Computed values

RaCuB2O5 in C2 by PBE0 (remark: doubtful) → calculated widest gap near the Fermi level 4.650 eV
Hf3Ta2C5 in C2/m, neutral Hf vacancy (site 1 of 2), 30-atom cell by r2SCAN+D3(BJ)-ATM → density of states within about 0.4 eV of the Fermi level 0.166 states/eV per atom
TaPt2Ni in F222 by MACE-MPA-0 (machine-learned potential) → volume 14.9 Å³/atom
ScCu2Si in Cmcm by HISS → calculated band gap 0.00 eV
Cu6AsPS4Se4 in Amm2 by DFT-LDA (remark: doubtful: it includes the strain energy of another functional's geometry) → energy of mixing from Cu3AsS2Se2 and Cu3PS2Se2 in the Fmm2 structure 4.851 meV/atom
MgHfSb in P4/nmm, (001) surface plane, 7.3 Å film by r²SCAN → surface energy 0.60 J/m2
Hf2AlB6 in P6/mmm by r²SCAN → volume 9.4 Å³/atom
Mg2Zn3Te5 in I-4m2, (100) surface, 4.4 Å film by HSE → electron affinity 2.88 eV